Simulation summary

Formula  Symmetry  Case  Functional  Remark  Result
α-Al2O3  -  carbon–silicon defect pair (C_Al–Si_Al), charge -1, spin 1/2, about C1 symmetry, nucleus: O with 1 C at 1.43 Å and 3 Al at 1.92 to 2.07 Å, 1.43 Å from the atom with the most spin  hybrid DFT (HSE06)  -  isotropic ¹⁷O hyperfine constant A_iso -17.6 MHz; A_dip(¹⁷O) (A∥ = A_iso + 2A_dip) -11.1 MHz; ¹⁷O C_Q -7.88 MHz; EFG asymmetry parameter η 0.32; atomic spin population (Voronoi partitioning) 0.056 electrons; local s-channel spin population (PAW-sphere projection) 0.002 electrons
baddeleyite-type HfO2  -  niobium–strontium defect pair (Nb_Hf–Sr_Hf), charge -2, spin 1/2, about C1 symmetry, nucleus: O with 3 Hf at 2.06 to 2.31 Å and 1 Nb at 2.32 Å, 2.32 Å from the atom with the most spin  r2SCAN on HSE06 geometries  in a test radical the isotropic part was over 25% off the all-electron value  isotropic ¹⁷O hyperfine constant A_iso -3.21 MHz; A_dip(¹⁷O) (A∥ = A_iso + 2A_dip) -2.80 MHz
monoclinic ZrO2  P21/c  hafnium–oxygen defect pair (Hf_Zr–O_i), charge +1, spin 1/2, about C1 symmetry, nucleus: O with 1 Hf at 2.05 Å, 2 Zr at 2.09 to 2.15 Å and 1 O at 2.32 Å, 2.32 Å from the atom with the most spin  PBEsol on HSE06 geometries  this charge is never the stable one  isotropic ¹⁷O hyperfine constant A_iso -15.6 MHz; A_dip(¹⁷O) (A∥ = A_iso + 2A_dip) -17.3 MHz; ¹⁷O C_Q 1.10 MHz; atomic spin population (Voronoi partitioning) 0.108 electrons